Q: What does ωB97M-V//r²SCAN+rVV10 give for MoO2Cl2 adsorbed on a full inhibitor layer of ethanol (bound by EtOH + OH* → C2H5O* + H2O; 3.4 per nm²), less one molecule per cell, on a-SiO2 (4.1 OH/nm²) (1.45 nm² cell) (remark: not checked against measurements; one patch of a glass that a learned potential made; the slab has a lower form)?
A: The ΔE_ads for the molecularly adsorbed state (negative = stable) is -0.70 eV.

Q: What does ωB97M-V//r²SCAN+rVV10 give for SiH4 adsorbed on a-HfO2 (6.7 OH/nm²) (1.19 nm² cell) (remark: not checked against measurements; one patch of a glass that a learned potential made)?
A: The ΔE_ads for the molecularly adsorbed state (negative = stable) is -0.45 eV.

Q: What does r²SCAN+rVV10 give for (2,4-dimethylpentadienyl)(ethylcyclopentadienyl)ruthenium adsorbed on bare TiN(100) (1.16 nm² cell) (remark: not checked against measurements)?
A: The ΔE_ads for the molecularly adsorbed state (negative = stable) is -1.18 eV.

Task: estimate the rev-vdW-DF2//r²SCAN+rVV10 result for MoCl5 adsorbed on a full inhibitor layer of acetylacetone (enol) (bound by Hacac → C5H7O2* + ½ H2; 2.4 per nm²), less one molecule per cell, on clean (111) facet of Pt (1.67 nm² cell) (remark: not checked against measurements; its electronic state is in doubt).
Answer: ΔE_ads for the molecularly adsorbed state (negative = stable) -2.33 eV

Task: estimate the optB88-vdW//r²SCAN+rVV10 result for (ethylcyclopentadienyl)(pyrrolyl)ruthenium adsorbed on a-Al2O3 (7.2 OH/nm²) (1.11 nm² cell) (remark: not checked against measurements; one patch of a glass that a learned potential made; the slab has a lower form).
Answer: ΔE_ads for the molecularly adsorbed state (negative = stable) -2.18 eV

Q: What does r²SCAN+rVV10 give for bis(cyclopentadienyl)dihydridomolybdenum adsorbed on a full inhibitor layer of acetylacetone (enol) (bound by Hacac → C5H7O2* + ½ H2; 2.7 per nm²), less one molecule per cell, on bare W(110) (1.48 nm² cell) (remark: not checked against measurements)?
A: The ΔE_ads for the molecularly adsorbed state (negative = stable) is -2.69 eV.

Q: What does r²SCAN+rVV10 give for MoCl5 adsorbed on a-Si3N4 (F: 4.3 nm⁻², NH: 4.3 nm⁻²) (1.16 nm² cell) (remark: not checked against measurements; one patch of a glass that a learned potential made; the slab has a lower form)?
A: The ΔE_ads for the molecularly adsorbed state (negative = stable) is -0.99 eV.

Q: What does ωB97M-V//r²SCAN+rVV10 give for bis(ethylcyclopentadienyl)ruthenium adsorbed on a full inhibitor layer of butylphosphonic acid (bound by BuPO3H2 + OH* → PC4H10O3* + H2O; 4.7 per nm²), less one molecule per cell, on a-Ta2O5 (4.7 OH/nm²) (1.27 nm² cell) (remark: not checked against measurements; one patch of a glass that a learned potential made; the reference layer relaxed to a lower form; the slab has a lower form)?
A: The ΔE_ads for the molecularly adsorbed state (negative = stable) is -0.88 eV.

Task: estimate the optB88-vdW//r²SCAN+rVV10 result for H2O adsorbed on a full inhibitor layer of trimethoxy(propyl)silane (bound by Si(nPr)(OMe)3 → SiC6H15O3* + ½ H2; 1.9 per nm²) on bare Ru(0001) (1.57 nm² cell) (remark: r2SCAN+rVV10 missed its lab check on layers' densities and losses).
Answer: ΔE_ads for the molecularly adsorbed state (negative = stable) -0.29 eV

Q: What does r²SCAN+rVV10 give for MoCl5 adsorbed on a full inhibitor layer of pyridine (bound by pyridine → C5H4N* + ½ H2; 4.7 per nm²) on bare Cu(111) (1.48 nm² cell) (remark: not checked against measurements; the adsorbed precursor is ionized, so this holds only at about one per cell)?
A: The ΔE_ads for the molecularly adsorbed state (negative = stable) is -2.52 eV.

Q: What does HSE06-D3(BJ)//r²SCAN+rVV10 give for trichloro(cyclopentadienyl)hafnium adsorbed on Cu2O(100) surface bearing 5.6 bridging OH groups per nm², representing the native oxide of copper (1.43 nm² cell) (remark: not checked against measurements; includes a rearrangement of the surface)?
A: The ΔE_ads for the molecularly adsorbed state (negative = stable) is -1.59 eV.

Task: estimate the RPBE//r²SCAN+rVV10 result for tricarbonyl(2,3-dimethylbutadiene)ruthenium adsorbed on 0.50 ML O/Mo(110) in the (2×1) phase (3-fold hollow sites) (1.12 nm² cell) (remark: not checked against measurements; includes a rearrangement of the surface).
Answer: ΔE_ads for the molecularly adsorbed state (negative = stable) 0.68 eV